{"compound": "Bi2O6Se(110) slab", "space_group": "Ccce", "system": "10.7 Å thick film", "method": "SCAN+rVV10", "electron affinity [eV]": 3.85}
{"compound": "rhombohedral CrCl3", "space_group": "R-3", "system": "sheet, 1 layer", "method": "rev-vdW-DF2", "electron affinity [eV]": 4.99}
{"compound": "BrCl3Cs2Sn(100) slab", "space_group": "I4mm", "system": "8.2 Å thick film", "method": "PBEsol", "electron affinity [eV]": 2.60}
{"compound": "InSbSe3(100) slab", "space_group": "Pnma", "system": "10.1 Å thick film", "method": "r²SCAN", "electron affinity [eV]": 4.80}
{"compound": "ScIn4N5", "system": "(100) film, about 7 Å thick ({310} on the underlying cubic axes)", "method": "r²SCAN", "electron affinity [eV]": 4.34}
{"compound": "BeCu2Br4", "space_group": "I-42m", "system": "(100) surface, 5.6 Å film", "method": "HSE06", "electron affinity [eV]": 2.70}
{"compound": "La2OS2", "space_group": "Cmc21", "system": "(010) surface, 15.3 Å film", "method": "HISS+SOC", "electron affinity [eV]": 2.28}
{"compound": "GaIn2Se2Te", "system": "2D sheet", "method": "LDA", "remark": "doubtful", "electron affinity [eV]": 4.39}
{"compound": "B3 ClLi(110) slab", "system": "3.8 Å thick film", "method": "SCAN+rVV10", "electron affinity [eV]": 1.40}
{"compound": "FeBi2F8", "space_group": "C2/m", "system": "(110) surface, 11.5 Å film", "method": "PBEsol", "electron affinity [eV]": 3.54}
{"compound": "S3TeZn4(11-20) slab", "space_group": "R3m", "system": "5.9 Å thick film", "method": "PBEsol", "electron affinity [eV]": 3.72}
{"compound": "As2Ge2KNa", "system": "thin (11-20)-oriented layer, around 8 angstroms thick, outermost sodium swapped out for lithium", "method": "LDA", "remark": "doubtful: the cells may differ in a second way, such as a distortion that only some of them made, so their differences needn't come from the stated change", "electron affinity [eV]": 2.34}
{"compound": "Ge2SeSnTe2(010) slab", "space_group": "Cm", "system": "8.3 Å thick film", "method": "LDA", "electron affinity [eV]": 4.45}
{"compound": "CKNO(11-20) slab", "space_group": "R3m", "system": "12.5 Å thick film", "method": "r2SCAN+rVV10", "electron affinity [eV]": 0.98}
{"compound": "GeSSe3Sn", "space_group": "Cm", "system": "2D sheet, thickness 1 layer", "method": "HSE06+D3(BJ)", "remark": "doubtful", "electron affinity [eV]": 5.30}
{"compound": "MgCdZn2Te4", "space_group": "P3m1", "system": "(11-20) surface, 11.0 Å film", "method": "LDA", "electron affinity [eV]": 3.94}
{"compound": "As2In2ORb2(010) slab", "space_group": "C2/m", "system": "8.6 Å thick film", "method": "HSE06", "electron affinity [eV]": 2.87}
{"compound": "AlInN2(010) slab", "space_group": "Pna21", "system": "10.0 Å thick film", "method": "HSE06", "electron affinity [eV]": 3.72}
{"compound": "AlIn4P2Sb3(010) slab", "space_group": "Imm2", "system": "4.4 Å thick film", "method": "r²SCAN", "electron affinity [eV]": 3.98}
{"compound": "tetragonal CsO4Tc(001) slab", "system": "7.0 Å thick film", "method": "HLE16", "electron affinity [eV]": 5.42}
{"compound": "CsAlCl4", "space_group": "Pnma", "system": "(100) surface, 5.8 Å film", "method": "LDA", "electron affinity [eV]": 2.27}
{"compound": "CrF4Na2(010) slab", "space_group": "P21/c", "system": "4.7 Å thick film", "method": "vdW-DF-C09", "electron affinity [eV]": 1.62}
{"compound": "AlCu2InTe4(100) slab", "space_group": "I-42m", "system": "6.1 Å thick film", "method": "HISS", "electron affinity [eV]": 3.55}
{"compound": "Ge2Si3Sn(010) slab", "space_group": "Cm", "system": "slab thickness 6.0 Å, H-passivated", "method": "LDA", "electron affinity [eV]": 3.31}